First-principles data

At the PET-OMat-S (machine-learned potential) level, In<sub>5</sub>N<sub>2</sub>Sb<sub>3</sub> [No. 119] (+1.6% biaxial strain in the (001) plane) shows a volume of 27.2 Å³ per atom.